Computed values

[GLLB-SC] rhombohedral YInSSe2 (R3m, No. 160), two-dimensional structure, 3 layers: mean electron effective mass = 0.51 electron masses
[GGA-PBE] SnZnSe2 (R3m) (remark: doubtful): mean electron effective mass = 0.16 electron masses
[r2SCAN+D3(BJ)] monoclinic HfPt3S3Se5 (Pm, No. 6): mean electron effective mass = 0.50 electron masses
[WC] triclinic AlGa5As4Sb2 (P1, No. 1) (remark: doubtful: the gap is so narrow that the bands may be inverted): mean electron effective mass = 0.02 electron masses
[GGA-PBE] rhombohedral NaLiTaNbO6 (R3, No. 146): mean electron effective mass = 1.40 electron masses
[GGA-PBE] orthorhombic RbK3Hg2O4 (Amm2, No. 38) (remark: doubtful): mean electron effective mass = 0.81 electron masses
[GGA-PBE] ZrSn2SeS5, sheet: mean electron effective mass = 0.65 electron masses
[DFT-LDA] monoclinic SnSSe (Cm, No. 8), two-dimensional structure, 1 layer: mean electron effective mass = 0.33 electron masses
[GGA-PBEsol] cubic CsKAgInCl6 (F-43m, No. 216): mean electron effective mass = 0.26 electron masses
[rVV10] tetragonal LiSbO2 (P4mm, No. 99), two-dimensional structure, 1 layer: mean electron effective mass = 0.34 electron masses
[GGA-PBE] monoclinic TiGeAs2O (P21, No. 4): mean electron effective mass = 0.97 electron masses
[PBE+D4] monoclinic ordered Al0.5Ga0.5Cl3 (C2, No. 5) (remark: doubtful): mean electron effective mass = 0.96 electron masses